{"formula": "SrYAlSe₄", "sg": "P2₁/m", "xc": "r2SCAN+rVV10", "mean Bader charge (Sr) [e]": 1.56, "mean Bader charge (Y) [e]": 1.99, "mean Bader charge (Al) [e]": 2.25, "mean Bader charge (Se) [e]": -1.45}
{"formula": "TlCeBr₄", "sg": "C2/c", "xc": "r2SCAN+U", "mean Bader charge (Tl) [e]": 0.74, "mean Bader charge (Ce) [e]": 2.00, "mean Bader charge (Br) [e]": -0.68}
{"formula": "Ca₂NiCu", "sg": "R3m", "xc": "r2SCAN+rVV10", "mean Bader charge (Ca) [e]": 1.03, "mean Bader charge (Ni) [e]": -1.13, "mean Bader charge (Cu) [e]": -0.93}
{"formula": "YSc3Rh4", "sg": "R-3m", "xc": "r²SCAN", "mean Bader charge (Y) [e]": 1.60, "mean Bader charge (Sc) [e]": 1.57, "mean Bader charge (Rh) [e]": -1.58}
{"formula": "Ba₄Pt₃Ga", "sg": "Pmm2", "xc": "r²SCAN", "mean Bader charge (Ba) [e]": 1.19, "mean Bader charge (Pt) [e]": -1.41, "mean Bader charge (Ga) [e]": -0.52}
{"formula": "ZrTiFe", "sg": "Imma", "xc": "r²SCAN", "mean Bader charge (Zr) [e]": 0.97, "mean Bader charge (Ti) [e]": 0.52, "mean Bader charge (Fe) [e]": -1.49}
{"formula": "YSc₃Pd₂", "sg": "Pmc2₁", "xc": "r²SCAN", "mean Bader charge (Y) [e]": 1.45, "mean Bader charge (Sc) [e]": 1.39, "mean Bader charge (Pd) [e]": -2.81}
{"formula": "La₅PtTe₄", "sg": "I4/mmm", "xc": "r2SCAN+rVV10", "mean Bader charge (La) [e]": 1.52, "mean Bader charge (Pt) [e]": -1.94, "mean Bader charge (Te) [e]": -1.41}
{"formula": "cobalt(II) fluorosulfate", "sg": "P3̄", "xc": "r2SCAN+U+rVV10", "mean Bader charge (Co) [e]": 1.55, "mean Bader charge (S) [e]": 4.11, "mean Bader charge (O) [e]": -1.39, "mean Bader charge (F) [e]": -0.72}
{"formula": "C₆H₇ClN₂O₃", "sg": "P2₁/c", "xc": "r2SCAN+rVV10", "mean Bader charge (C) [e]": 0.42, "mean Bader charge (H) [e]": 0.19, "mean Bader charge (O) [e]": -0.70, "mean Bader charge (N) [e]": -0.50, "mean Bader charge (Cl) [e]": -0.76}
{"formula": "HfTiCr4", "sg": "F-43m", "xc": "r²SCAN", "mean Bader charge (Hf) [e]": 1.25, "mean Bader charge (Ti) [e]": 1.28, "mean Bader charge (Cr) [e]": -0.63}
{"formula": "Rb₂MoOBr₅", "sg": "I4mm", "xc": "r2SCAN+U+rVV10", "mean Bader charge (Rb) [e]": 0.87, "mean Bader charge (Mo) [e]": 2.08, "mean Bader charge (O) [e]": -0.80, "mean Bader charge (Br) [e]": -0.60}
{"formula": "SrAu₁₁Ge", "sg": "C2/m", "xc": "r²SCAN", "mean Bader charge (Sr) [e]": 1.52, "mean Bader charge (Au) [e]": -0.19, "mean Bader charge (Ge) [e]": 0.55}
{"formula": "Mn₂Ta₂O₇", "sg": "C2/m", "xc": "r2SCAN+U", "mean Bader charge (Mn) [e]": 1.59, "mean Bader charge (Ta) [e]": 2.92, "mean Bader charge (O) [e]": -1.29}
{"formula": "Na₃Cd₂PdO₆", "sg": "C2/m", "xc": "r²SCAN", "mean Bader charge (Na) [e]": 0.87, "mean Bader charge (Cd) [e]": 1.26, "mean Bader charge (Pd) [e]": 1.51, "mean Bader charge (O) [e]": -1.10}
{"formula": "RbKHg₂As₂", "sg": "P3̄m1", "xc": "r2SCAN+rVV10", "mean Bader charge (Rb) [e]": 0.77, "mean Bader charge (K) [e]": 0.79, "mean Bader charge (Hg) [e]": -0.11, "mean Bader charge (As) [e]": -0.67}
{"formula": "Sr₂CaTi₃O₉", "sg": "P4/mmm", "xc": "r²SCAN", "mean Bader charge (Sr) [e]": 1.63, "mean Bader charge (Ca) [e]": 1.65, "mean Bader charge (Ti) [e]": 2.34, "mean Bader charge (O) [e]": -1.33}
{"formula": "InAlIrO₆", "sg": "P3̄1c", "xc": "r²SCAN", "mean Bader charge (In) [e]": 2.06, "mean Bader charge (Al) [e]": 2.59, "mean Bader charge (Ir) [e]": 2.28, "mean Bader charge (O) [e]": -1.16}
{"formula": "Hf₂Ni₉Al", "sg": "P4/mmm", "xc": "r²SCAN", "mean Bader charge (Hf) [e]": 1.59, "mean Bader charge (Ni) [e]": -0.57, "mean Bader charge (Al) [e]": 1.98}
{"formula": "Cs₂H₂P₂O₇", "sg": "C2/c", "xc": "r²SCAN", "mean Bader charge (Cs) [e]": 0.91, "mean Bader charge (H) [e]": 0.66, "mean Bader charge (P) [e]": 3.85, "mean Bader charge (O) [e]": -1.55}
{"formula": "RuAuZn", "sg": "P4/nmm", "xc": "r²SCAN", "mean Bader charge (Ru) [e]": -0.14, "mean Bader charge (Au) [e]": -0.26, "mean Bader charge (Zn) [e]": 0.40}
{"formula": "Li₂MnGeSe₄", "sg": "Pmn2₁", "xc": "r²SCAN", "mean Bader charge (Li) [e]": 0.88, "mean Bader charge (Mn) [e]": 1.15, "mean Bader charge (Ge) [e]": 1.09, "mean Bader charge (Se) [e]": -1.00}
{"formula": "CrRu₆Ga₅", "sg": "Immm", "xc": "r²SCAN", "mean Bader charge (Cr) [e]": 0.96, "mean Bader charge (Ru) [e]": -0.58, "mean Bader charge (Ga) [e]": 0.51}
{"formula": "wurtz-kesterite Ag₂CdSnS₄", "xc": "r2SCAN+rVV10", "mean Bader charge (Ag) [e]": 0.44, "mean Bader charge (Cd) [e]": 0.94, "mean Bader charge (Sn) [e]": 1.59, "mean Bader charge (S) [e]": -0.85}
{"formula": "Ca₂LaPt", "sg": "Pnma", "xc": "r²SCAN", "mean Bader charge (Ca) [e]": 1.19, "mean Bader charge (La) [e]": 0.27, "mean Bader charge (Pt) [e]": -2.65}
{"formula": "Ca₃Cu", "sg": "P4/mmm", "xc": "r²SCAN", "mean Bader charge (Ca) [e]": 0.65, "mean Bader charge (Cu) [e]": -1.95}
{"formula": "Fe₂Ni₉Ag", "sg": "P4/mmm", "xc": "r²SCAN", "mean Bader charge (Fe) [e]": 0.52, "mean Bader charge (Ni) [e]": -0.09, "mean Bader charge (Ag) [e]": -0.18}
{"formula": "calcium arsenide", "sg": "P3̄m1", "xc": "r2SCAN+rVV10", "mean Bader charge (Ca) [e]": 1.40, "mean Bader charge (As) [e]": -2.10}
{"formula": "NiAlAtO6", "sg": "P42nm", "xc": "r2SCAN+U", "mean Bader charge (Ni) [e]": 1.43, "mean Bader charge (Al) [e]": 2.60, "mean Bader charge (At) [e]": 3.30, "mean Bader charge (O) [e]": -1.22}
{"formula": "Cs₂MgTiS₄", "sg": "Fddd", "xc": "r2SCAN+rVV10", "mean Bader charge (Cs) [e]": 0.84, "mean Bader charge (Mg) [e]": 1.66, "mean Bader charge (Ti) [e]": 1.78, "mean Bader charge (S) [e]": -1.28}
{"formula": "lanthanum titanium oxynitride", "sg": "P1", "xc": "r²SCAN", "mean Bader charge (La) [e]": 2.07, "mean Bader charge (Ti) [e]": 2.20, "mean Bader charge (O) [e]": -1.33, "mean Bader charge (N) [e]": -1.61}
{"formula": "Rb₃ZrSe₃", "sg": "C2/m", "xc": "r2SCAN+rVV10", "mean Bader charge (Rb) [e]": 0.79, "mean Bader charge (Zr) [e]": 1.61, "mean Bader charge (Se) [e]": -1.33}